tetragonal NbSr2O4 (I4/mmm), at 10 GPa | r²SCAN | cell volume per atom: 13.7 Å^3/atom
HfAuCu4 (F-43m), at 8 GPa | r²SCAN | cell parameter a: 6.793 Å | density: 13.34 g/cm3 | average nearest-neighbor distance: 2.537 Å | shortest bond length from Hf to its first coordination sphere: 2.817 Å | distance from Hf to its farthest first-shell neighbor: 2.942 Å | (V − V0)/V0: -4.098 %
chalcopyrite lithium aluminum telluride | r²SCAN | min. optical phonon freq. at Γ (imag. as negative): 54.53 1/cm | mean electronic dielectric constant ε∞: 5.559 | polarization-averaged long-wavelength refractive index: 2.358 | optical anisotropy Δn (ne − no): 0.059
trigonal ZrP2O6F2 (P-3m1) | r²SCAN+D3(BJ) | cell parameter a: 5.460 Å | density: 3.180 g/cm3 | average nearest-neighbor distance: 1.566 Å | shortest bond length from O to its first coordination sphere: 1.508 Å | distance from O to its farthest first-shell neighbor: 1.508 Å